DFT results

According to rev-vdW-DF2//r2SCAN+rVV10, an inhibitor layer of 3-hexyne (bound by hexyne → C6H10*) on disordered RuO2 layer on Ru(0001), with 3.8 OH per nm² (a model of ruthenium's native oxide) (1.57 nm² cell) (remark: r2SCAN+rVV10 missed its lab check on layers' densities and losses; its electronic state is in doubt; one more molecule would fit; one patch of a glass that a learned potential made) has an areal density at saturation (limit: no sites left, or further molecules bound more than 0.5 eV less strongly than the first) of 0.6 molecules per nm².
At the optB88-vdW//r2SCAN+rVV10 level, an inhibitor layer of 3-hexyne (bound by hexyne + H* → C6H11*) on TiN(111), with a full layer of O in the places of the next N, and H on one O in three (1.62 nm² cell) (remark: r2SCAN+rVV10 missed its lab check on layers' densities and losses) shows an areal density at saturation (limit: no sites left, or further molecules bound more than 0.5 eV less strongly than the first) of 3.1 molecules per nm².
According to rev-vdW-DF2//r2SCAN+rVV10, an inhibitor layer of trimethoxy(phenyl)silane (bound by SiPh(OMe)3 + H* → SiC8H11O2* + CH4O) on amorphous Al2O3 with 7.2 OH per nm² (1.11 nm² cell) (remark: r2SCAN+rVV10 missed its lab check on layers' densities and losses; one patch of a glass that a learned potential made; sensitive to the site; the full layer is bonded otherwise than a lone molecule; the slab has a lower form) has an areal density at saturation (limit: no sites left, or further molecules bound more than 0.7 eV less strongly than the first) of 1.8 molecules per nm².
At the optB88-vdW//r2SCAN+rVV10 level, an inhibitor layer of aniline (bound by aniline → C6H6N* + ½ H2) on Ta(110) (clean surface) (in-plane cell area 1.23 nm²) (remark: r2SCAN+rVV10 missed its lab check on layers' densities and losses) shows an areal density at saturation (limit: no sites left, or further molecules bound more than 2.0 eV less strongly than the first) of 2.4 molecules per nm².
At the r2SCAN+rVV10 level, an inhibitor layer of butanethiol (bound by BuSH → C4H9S* + ½ H2) on W(110) with a (2×1) overlayer of 0.5 ML O in threefold hollow sites (in-plane cell area 1.70 nm²) (remark: this method missed its lab check on layers' densities and losses) shows an areal density at saturation (limit: no sites left, or further molecules bound more than 1.3 eV less strongly than the first) of 5.3 molecules per nm².
At the RPBE//r2SCAN+rVV10 level, an inhibitor layer of pinacolborane (bound by HBpin → BC6H12O2* + ½ H2) on Ru(0001) (clean surface) (in-plane cell area 1.57 nm²) (remark: r2SCAN+rVV10 missed its lab check on layers' densities and losses) shows an areal density at saturation (limit: no sites left, or further molecules bound more than 1.3 eV less strongly than the first) of 2.5 molecules per nm².
At the r2SCAN+rVV10 level, an inhibitor layer of (dimethylamino)trimethylsilane (bound by SiMe3(NMe2) → SiC5H14N* + ½ H2) on bare Rh(111) (0.99 nm² cell) (remark: this method missed its lab check on layers' densities and losses) shows an areal density at saturation (limit: no sites left, or further molecules bound more than 1.0 eV less strongly than the first) of 2.0 molecules per nm².
At the rev-vdW-DF2//r2SCAN+rVV10 level, an inhibitor layer of hexanethiol (bound by HexSH → C6H13S* + ½ H2) on bare Mo(110) (1.54 nm² cell) (remark: r2SCAN+rVV10 missed its lab check on layers' densities and losses) shows an areal density at saturation (limit: no sites left, or further molecules bound more than 2.0 eV less strongly than the first) of 5.9 molecules per nm².
At the RPBE//r2SCAN+rVV10 level, an inhibitor layer of dichlorodimethylsilane (bound by SiMe2Cl2 → SiC2H6Cl* + Cl*) on Cu(111) (clean surface) (in-plane cell area 1.48 nm²) (remark: r2SCAN+rVV10 missed its lab check on layers' densities and losses; this layer may not form) shows an areal density at saturation (limit: no sites left, or further molecules bound more than 0.5 eV less strongly than the first) of 2.0 molecules per nm².
According to RPBE//r2SCAN+rVV10, an inhibitor layer of ethanol (bound by EtOH → C2H5O* + ½ H2) on distorted bare cubic TaN(100) surface (in-plane cell area 1.54 nm²) (remark: r2SCAN+rVV10 missed its lab check on layers' densities and losses; its electronic state is in doubt) has an areal density at saturation (limit: no sites left, or further molecules bound more than 0.9 eV less strongly than the first) of 6.5 molecules per nm².
According to rev-vdW-DF2//r2SCAN+rVV10, an inhibitor layer of trimethoxy(propyl)silane (bound by Si(nPr)(OMe)3 + H* → SiC5H13O2* + CH4O) on wurtzite CoO(0001) with 5.7 bridging OH per nm² (a model of native cobalt oxide) (in-plane cell area 1.40 nm²) (remark: r2SCAN+rVV10 missed its lab check on layers' densities and losses; this method nearly closes the oxide's gap) has an areal density at saturation (limit: no sites left, or further molecules bound more than 1.0 eV less strongly than the first) of 2.8 molecules per nm².
According to ωB97M-V//r2SCAN+rVV10, an inhibitor layer of CF3C2H4SH (bound by CF3C2H4SH + OH* → C3H4SF3* + H2O) on amorphous HfO2 with 6.7 OH per nm² (1.19 nm² cell) (remark: r2SCAN+rVV10 missed its lab check on layers' densities and losses; one patch of a glass that a learned potential made) has an areal density at saturation (limit: no sites left, or further molecules bound more than 0.5 eV less strongly than the first) of 3.3 molecules per nm².
According to optB88-vdW//r2SCAN+rVV10, an inhibitor layer of bis(dimethylamino)dimethylsilane (bound by SiMe2(NMe2)2 + H* → SiC4H12N* + C2H7N) on a-MoO3 with 4.1 OH/nm² (Mo native oxide model) (in-plane cell area 1.46 nm²) (remark: r2SCAN+rVV10 missed its lab check on layers' densities and losses; one patch of a glass that a learned potential made; this layer may not form) has an areal density at saturation (limit: no sites left, or further molecules bound more than 0.7 eV less strongly than the first) of 2.0 molecules per nm².
At the optB88-vdW//r2SCAN+rVV10 level, an inhibitor layer of butanethiol (bound by BuSH + OH* → C4H9S* + H2O) on GaN(0001), with OH on three in four of the top Ga atoms and H2O on the rest (1.05 nm² cell) (remark: r2SCAN+rVV10 missed its lab check on layers' densities and losses; another form might fill its gaps; the slab has a lower form; this layer may not form) shows an areal density at saturation (limit: no sites left, or further molecules bound more than 0.6 eV less strongly than the first) of 2.9 molecules per nm².
According to rev-vdW-DF2//r2SCAN+rVV10, an inhibitor layer of octylphosphonic acid (bound by OctPO3H2 + NH2* → PC8H18O3* + NH3) on amorphous Si3N4 with 4.3 NH2 and 4.3 NH per nm² (1.16 nm² cell) (remark: r2SCAN+rVV10 missed its lab check on layers' densities and losses; one patch of a glass that a learned potential made; the slab has a lower form) has an areal density at saturation (limit: no sites left, or further molecules bound more than 0.9 eV less strongly than the first) of 4.3 molecules per nm².
At the r2SCAN+rVV10 level, an inhibitor layer of (dimethylamino)trimethylsilane (bound by SiMe3(NMe2) + H* → SiC3H9* + C2H7N) on Si0.5Ge0.5(100) with Si–Ge dimers each carrying OH on the Si and H on the Ge, the OH alternating sides along the row (in-plane cell area 1.22 nm²) (remark: this method missed its lab check on layers' densities and losses) shows an areal density at saturation (limit: no sites left, or further molecules bound more than 0.5 eV less strongly than the first) of 3.3 molecules per nm².
At the optB88-vdW//r2SCAN+rVV10 level, an inhibitor layer of (dimethylamino)trimethylsilane (bound by SiMe3(NMe2) → SiC5H14N* + ½ H2) on bare (001) surface of tetragonal β-Mo2N-type W2N (in-plane cell area 1.46 nm²) (remark: r2SCAN+rVV10 missed its lab check on layers' densities and losses; its electronic state is in doubt; the slab has a lower form) shows an areal density at saturation (limit: no sites left, or further molecules bound more than 1.3 eV less strongly than the first) of 2.7 molecules per nm².